Calculated properties

Task: estimate the rSCAN result for an antimony atom occupying a silicon lattice site (Sb_{Si}) in SiO2 (#182) (with 25% antimony).
Answer: net spin moment of the cell 1 μB and largest spin moment on one atom 0.217 μB